First-principles data

gas-phase protolysis MnCp2 + CH3C(O)OH → Mn(CH3C(O)O)Cp + CpH by ωB97X-D3(BJ) (remark: a ground state's spin is unsure) → R_Mn–C (reacting bond in reactant 1) 2.39 Å, Mayer bond order of the reacting Mn-C bond in the first reactant 1.41, Hirshfeld stockholder charge of the first reactant's manganese atom 0.37 e